Calculated properties

MACE-MPA-0 (machine-learned potential) gives RuAl2 in I4/mmm, No. 139 (-2.25% uniaxial strain along [110], other dimensions held) (remark: without LO-TO splitting) a highest-frequency Γ mode without LO–TO splitting of 436 cm-1.

HSE06 hybrid DFT gives KB3S5 in P1, No. 1 (remark: without LO-TO splitting) a highest-frequency Γ mode without LO–TO splitting of 988 cm-1.

r2SCAN meta-GGA gives HfSi2GeO8 in Cmm2, No. 35 (at 4.5 GPa) (remark: without LO-TO splitting) a highest-frequency Γ mode without LO–TO splitting of 930 cm-1.

DFT (PBEsol) predicts that TiAu2Zn in P4/mmm (remark: without LO-TO splitting) has a highest-frequency Γ mode without LO–TO splitting of 234 cm-1.

HSE06 hybrid DFT gives LiRhPdZn in F-43m, No. 216 (remark: without LO-TO splitting) a highest-frequency Γ mode without LO–TO splitting of 407 cm-1.

SevenNet-l3i5 (machine-learned potential) gives Nb4V2C3 in P31m, No. 157 (remark: without LO-TO splitting) a highest-frequency Γ mode without LO–TO splitting of 619 cm-1.

PET-OMat-S (machine-learned potential) gives Nb2GeSn in R-3m, No. 166 (on the lattice of Pb2GeSn) (remark: without LO-TO splitting) a highest-frequency Γ mode without LO–TO splitting of 273 cm-1.

DFT (PBEsol) gives HfTiO4 in I-4m2, No. 119 (remark: without LO-TO splitting) a highest-frequency Γ mode without LO–TO splitting of 675 cm-1.